First-principles data

formula; symmetry; case; theory; remark; result
MgSc2Cd; P4/mmm; on the lattice of MgSc2In; HSE06; -; "density of states within about 0.2 eV of the Fermi energy 0.570 states/eV per atom; ⟨vF⟩ 5.238 10⁵ m/s"
tetragonal Cd2CuGaSe4; I-4; -; GLLB-SC; -; calculated smallest direct gap 1.013 eV
CsNaS; R-3m; -; PBEsol; -; "minimum optical phonon frequency ω_min at the Γ point (imaginary modes negative) 45.57 cm⁻¹; one-third of the trace of the high-frequency dielectric tensor 3.802; directionally averaged long-wavelength refractive index 1.950; birefringence Δn (ne − no) -0.077"
β-strontium cyanamide; -; [11-20], [0001] shear strain component = +5.4%; HSE06; -; calculated energy gap 4.40 eV
monoclinic Al3GaN3P; Cm; -3% isotropic strain within the (010) plane; r2SCAN; -; minimum optical phonon frequency ω_min at the Γ point (imaginary modes negative) 148.3 cm⁻¹
tetragonal HfIn3Li2; P4/mmm; -; r2SCAN+SOC; -; cell volume per atom 19.5 A^3/atom
orthorhombic Au2CaSrZn; Imm2; uniaxial strain ∥ [001]: +2%, transverse dimensions constant; r2SCAN; without LO-TO splitting; highest phonon wavenumber at q = 0 (without LO–TO splitting) 154 cm⁻¹
hexagonal CaKSb; P6_3/mmc; -; PBEsol; -; bulk modulus K 29 GPa
hexagonal Ge2Mo3SiTi3; P-62m; -; mBEEF; -; heat of formation -0.53 eV atom⁻¹
Pt4Ni6LiAu; I4/mmm; -; HSE12s; -; calculated energy gap 0.00 eV
orthorhombic CaCrOS; Cmc2_1; -; AM05; -; "density of states within about 0.4 eV of the Fermi energy 0.574 states/eV per atom; maximum local spin moment 2.847 μ_B"
monoclinic Cl2HgO2SnSr; Cm; -; MACE-MPA-0 (machine-learned potential); -; cell volume per atom 22.4 A^3/atom
tetragonal GeLiNaPbS4; I-4; -; PET-OMat-S (machine-learned potential); -; max. Γ phonon freq. (computed cell) 381.3 cm⁻¹
hexagonal Ni3Si2Zr; P6/mmm; -; r2SCAN; "doubtful; without LO-TO splitting"; highest phonon wavenumber at q = 0 (without LO–TO splitting) 455 cm⁻¹
orthorhombic Ca2MnO3; Immm; -; BEEF-vdW; -; net magnetization 0.00 μB/atom
HfZrTa2Ge2; I4mm; -; MACE-MPA-0 (machine-learned potential); -; "stiffness matrix element C44 82.90 GPa; Poisson's ratio (Hill) 0.321"